crystal, space group, case, functional, density of electronic states g(E) within roughly 0.4 eV on either side of the Fermi level [states/eV per atom]
monoclinic TiRuNi2Si8, No. 10, external pressure of 6 GPa, r2SCAN, 0.237